* amorphous-phase GeSe2, reaction Ge-Se + H2O → Ge-OH + H-Se of one molecule with one Ge-Se bond, at one 2.41 Å bond picked for a low transition state, with the attacked Ge bonded to 4 Se, and the leaving Se to 2 Ge at an angle of 108° to the bond, in the product: r2SCAN+rVV10 (remark: a learned potential made the glass) partial charge of the attacked germanium from Bader analysis 1.33 e, Bader charge of the leaving selenium -0.26 e, Bader charge on the O atom of the molecule -1.24 e, transferred-H Bader charge 0.07 e
* amorphous-phase GeSe, reaction Ge-Ge + H2O → Ge-OH + H-Ge of one molecule with one Ge-Ge bond, at one 2.5 Å bond picked as typical, with the attacked Ge bonded to 2 Se and 2 Ge, and the leaving Ge to 2 Se and 2 Ge at angles of 92°, 99° and 144° to the bond, in the product: r2SCAN+rVV10 (remark: a learned potential made the glass) partial charge of the attacked germanium from Bader analysis 1.03 e, Bader charge of the leaving germanium 0.92 e, Bader charge on the O atom of the molecule -1.27 e, transferred-H Bader charge -0.30 e